DFT results

hybrid DFT (HSE06) predicts that the (F<sub>i</sub> + Cl<sub>O</sub>) complex in baddeleyite (zirconium(IV) oxide) (charge +1, spin 1/2, on the O site with 3 Zr at a mean 2.09 Å, about C1 symmetry, nucleus: Zr with 7 O at 2.06 to 2.26 Å, 2.26 Å from the atom with the most spin) (remark: this charge is never the stable one; the isotropic part is numerically unsure by about 3 MHz; the isotropic part lacks core polarization) has a principal ⁹¹Zr hyperfine value (smallest in size) of 7.78 MHz, a principal ⁹¹Zr hyperfine value (middle in size) of 7.96 MHz and a principal ⁹¹Zr hyperfine value (largest in size) of 9.18 MHz.
hybrid DFT (HSE06) predicts that the (Ta<sub>Hf</sub> + Al<sub>Zr</sub>) complex in ordered Hf<sub>0.5</sub>Zr<sub>0.5</sub>O<sub>2</sub> (space group #7) (polar orthorhombic phase, Hf and Zr in alternate (001) planes, charge +1, spin 1/2, about C1 symmetry, nucleus: Zr with 7 O at 2.04 to 2.48 Å, 2.48 Å from the atom with the most spin) (remark: hardly checked against measurements for such a metal; a lower, rearranged state exists; the isotropic part is numerically unsure by about 3 MHz; the isotropic part lacks core polarization) has a principal ⁹¹Zr hyperfine value (smallest in size) of 5.08 MHz, a principal ⁹¹Zr hyperfine value (middle in size) of 5.84 MHz and a principal ⁹¹Zr hyperfine value (largest in size) of 5.99 MHz.